Simulation summary

Q: What does r2SCAN give for W3Ge2Si4 (Cm) (+2.25% biaxial strain in the (001) plane)?
A: The D(E) averaged from about 0.2 eV below to about 0.2 eV above E$_{F}$ is 0.130 states/eV per atom, the E$_{strained}$ − E$_{unstrained}$ is 21.07 meV/atom and the mean biaxial stress (tension positive) is 10.39 GPa.

Task: estimate the r2SCAN result for TiNbCo$_{6}$ (No. 123) (biaxially strained by +0.75% in the (001) plane).
Answer: D(E) averaged from about 0.2 eV below to about 0.2 eV above E$_{F}$ 0.813 states/eV per atom, E$_{strained}$ − E$_{unstrained}$ 1.274 meV/atom and mean biaxial stress (tension positive) 2.679 GPa

Task: estimate the r2SCAN+rVV10 result for PtSSe (No. 12) (remark: doubtful).
Answer: D(E) averaged from about 0.2 eV below to about 0.2 eV above E$_{F}$ 0.106 states/eV per atom

Q: What does PBE give for CoAuSi$_{4}$ (No. 166)?
A: The D(E) averaged from about 0.2 eV below to about 0.2 eV above E$_{F}$ is 0.359 states/eV per atom.